Calculations on MgCuAgZn6 (space group Cm) with PET-OMat-S (machine-learned potential) (remark: doubtful: the cell and its end members may not have kept one structure) yield a ΔH_mix relative to MgCu2Zn6 (C2/m) and MgAg2Zn6 (C2/m) of 5.698 meV/atom.